We ran HISS on Ca₄YIn₅ [P4/mmm] and found that its DOS near E_F (about ±0.2 eV) is 0.360 states/eV per atom.

We ran DFT-r2SCAN on the Sbᵢ⁰ defect in YZnSbO [P4/nmm] (relative to the pure elements, supercell of 32 atoms) and found that its ΔE_f is 3.29 eV.

We ran DFT (LDA) on the Hᵢ⁰ defect in 1T-CrTe₂ (27 atoms per supercell) (remark: doubtful) and found that its total spin moment m_s of the cell is 22.14 μB.

When the Au_Cu defect in Ni₃CuAl₄ [Pmmm] (substitution level 1/4) is calculated with BLYP, the DOS near E_F (about ±0.4 eV) is 0.331 states/eV per atom.